Calculated properties

According to ωB97M-V//ωB97X-D3(BJ), gaseous Ru(CO)4(NCMe) (name: (acetonitrile)tetracarbonylruthenium) has a Ru 4d character of the vertically ionized orbital of 51 %, a C 2p character of the vertically ionized orbital of 21 %, an O 2p character of the vertically ionized orbital of 14 %, a C 2s character of the vertically ionized orbital of 10 %, an ionized-orbital character not attributable to occupied free-atom shells (vertical ionization) of 4 % and a root-mean-square radius of the orbital emptied on vertical ionisation of 1.8 Å.
According to ωB97M-V//ωB97X-D3(BJ), gaseous RuCp2 (name: bis(cyclopentadienyl)ruthenium) has a Ru 4d character of the vertically ionized orbital of 85 %, a C 2p character of the vertically ionized orbital of 14 % and a root-mean-square radius of the orbital emptied on vertical ionisation of 1.3 Å.
According to ωB97M-V//ωB97X-D3(BJ), gaseous Ru(chd)(CO) (name: carbonyl(1,3-cyclohexadiene)ruthenium) has a Ru 4d character of the vertically ionized orbital of 91 %, a C 2p character of the vertically ionized orbital of 4 % and a root-mean-square radius of the orbital emptied on vertical ionisation of 1.2 Å.
At the ωB97M-V//ωB97X-D3(BJ) level, gaseous RuMe2 (name: dimethylruthenium) shows a Ru 4d character of the vertically ionized orbital of 94 %, a H 1s character of the vertically ionized orbital of 5 % and a root-mean-square radius of the orbital emptied on vertical ionisation of 1.2 Å.
At the ωB97M-V//ωB97X-D3(BJ) level, gaseous Ru(CO)4(PF3) (name: tetracarbonyl(trifluorophosphine)ruthenium) shows a Ru 4d character of the vertically ionized orbital of 45 %, a C 2p character of the vertically ionized orbital of 20 %, an O 2p character of the vertically ionized orbital of 15 %, a P 3s character of the vertically ionized orbital of 7 % and a root-mean-square radius of the orbital emptied on vertical ionisation of 1.9 Å.
At the ωB97M-V//ωB97X-D3(BJ) level, gaseous RuH2(CO) (name: carbonyldihydridoruthenium) shows a Ru 4d character of the vertically ionized orbital of 100 % and a root-mean-square radius of the orbital emptied on vertical ionisation of 1.0 Å.
At the ωB97M-V//ωB97X-D3(BJ) level, gaseous RuClBr2 (name: dibromochlororuthenium) shows a Ru 4d character of the vertically ionized orbital of 82 %, a Ru 5s character of the vertically ionized orbital of 9 %, a Br 4p character of the vertically ionized orbital of 6 % and a root-mean-square radius of the orbital emptied on vertical ionisation of 1.2 Å.
According to ωB97M-V//ωB97X-D3(BJ), gaseous Ru(CO)(CNMe) (name: carbonyl(methyl isocyanide)ruthenium) (remark: a ground state's spin is unsure) has a Ru 4d character of the vertically ionized orbital of 79 %, a Ru 5s character of the vertically ionized orbital of 16 % and a root-mean-square radius of the orbital emptied on vertical ionisation of 1.3 Å.
At the ωB97M-V//ωB97X-D3(BJ) level, gaseous RuH2(PF3)2 (name: dihydridobis(trifluorophosphine)ruthenium) shows a Ru 4d character of the vertically ionized orbital of 99 % and a root-mean-square radius of the orbital emptied on vertical ionisation of 1.1 Å.